Simulation summary

Task: estimate the DD-RSH-CAM result for vanadium-site Nb in VCaNaO4 [Cmcm, orthorhombic] (on 1 of 4 sublattice sites).
Answer: calculated widest DOS gap near the Fermi level E_F 7.689 eV and calculated E_LUMO − E_HOMO 7.689 eV

Q: What does PBEsol give for PbSnSe2 [P4/nmm]?
A: The V/N is 27.3 Å³ per atom.

Q: What does HSE06 give for an Al5Ni4Rh(110) slab [P4/mmm, tetragonal] (t_film = 8.2 Å) (remark: doubtful: it includes the strain energy of another functional's geometry)?
A: The specific surface energy is 1.80 J m-2.

Task: estimate the SOGGA result for Sn substituting for Sb in Zr6BiSb [Pm-3] (1 in 8).
Answer: D(E) averaged from about 0.4 eV below to about 0.4 eV above E_F 1.334 states/eV per atom

Q: What does PBEsol give for PtPdAgB [R3m]?
A: The Debye temperature from elastic constants is 229.2 K.

Q: What does GAM give for RhNbTaTi [F-43m, cubic] (remark: doubtful: it includes the strain energy of another functional's geometry)?
A: The formation energy is -0.24 eV/atom.

Task: estimate the LDA result for Al3InAs4 [P3m1, trigonal].
Answer: calculated E_gap 0.82 eV

Task: estimate the PBEsol result for AgAu5 [Cmmm, orthorhombic] (remark: doubtful).
Answer: D(E) averaged from about 0.4 eV below to about 0.4 eV above E_F 0.269 states/eV per atom

Task: estimate the r2SCAN+D3(BJ)-ATM result for a nanosheet of GaInSeTe.
Answer: calculated widest DOS gap near the Fermi level E_F 0.834 eV and calculated E_LUMO − E_HOMO 0.834 eV

Task: estimate the r2SCAN+rVV10 result for the (11-20) surface of Co2AgAl [P3m1] (6.7 Å film) (remark: doubtful: it includes the strain energy of another functional's geometry).
Answer: specific surface energy 1.63 J m-2

Q: What does PBEsol give for SnCuPdSc [F-43m, cubic]?
A: The lowest zone-center optical phonon frequency (negative if imaginary) is 99.48 cm-1.

Q: What does r2SCAN give for a slab cut parallel to the (100) plane of AuMoV2 (~9 Å thick, indexed on the ordered crystal's axes, outermost Au replaced by Pt) (remark: doubtful)?
A: The magnetic moment is 0.37 Bohr magnetons per atom.

Task: estimate the r2SCAN result for the (111) surface of Ti6Al2C [Fm-3m] (9.4 Å film).
Answer: magnetic moment 0.57 Bohr magnetons per atom

Task: estimate the PBEsol result for FeNaO6I [P312, trigonal].
Answer: calculated E_gap 0.00 eV

Task: estimate the MS1 result for an Au2CaBaAs2(11-20) slab [P-3m1, trigonal] (t_film = 11.1 Å) (remark: doubtful: it includes the strain energy of another functional's geometry).
Answer: specific surface energy 0.77 J m-2

Q: What does MVS give for an AuBa3(11-20) slab [R-3m, rhombohedral] (t_film = 9.2 Å)?
A: The E_vac − E_F is 2.33 eV.

Task: estimate the PBEsol result for a Li6AsSb(11-20) slab [P-6m2, hexagonal] (t_film = 6.7 Å).
Answer: electron affinity 3.30 eV

Task: estimate the LDA result for a slab cut parallel to the (101) plane of IrTa (t_film ≈ 11 Å, surface ∥ parent {210}_cubic, outermost Ir → Rh).
Answer: D(E) averaged from about 0.2 eV below to about 0.2 eV above E_F 0.936 states/eV per atom

Q: What does r2SCAN give for NaHoS2 [R-3m] (remark: not the ground state)?
A: The largest atomic spin magnetic moment is 3.961 μB.

Q: What does HISS give for C-site P (site 3 of 8) in NbTaC2 [R3m, rhombohedral] (doped with 12.5% phosphorus)?
A: The D(E) averaged from about 0.4 eV below to about 0.4 eV above E_F is 0.274 states/eV per atom.

Q: What does r2SCAN give for neutral B on the C site in PdYBC [P4/nmm, tetragonal] (simulation box of 32 atoms)?
A: The D(E) averaged from about 0.4 eV below to about 0.4 eV above E_F is 0.200 states/eV per atom.

Q: What does HSE06 give for neutral Pb on the Mg site in PbMgCs2 [Cmcm, orthorhombic] (relative to the pure elements, supercell of 32 atoms)?
A: The formation energy E_f is 0.26 eV.

Task: estimate the BEEF-vdW result for a neutral Cr-on-Cu antisite in CrPt6Cu [Fm-3m] (32-atom cell) (remark: doubtful).
Answer: net spin magnetization integrated over the cell 12.92 μB

Task: estimate the WC result for a lead sulphide(010) slab [P21/m, monoclinic] (t_film = 6.0 Å) (remark: doubtful: it includes the strain energy of another functional's geometry).
Answer: specific surface energy 0.44 J m-2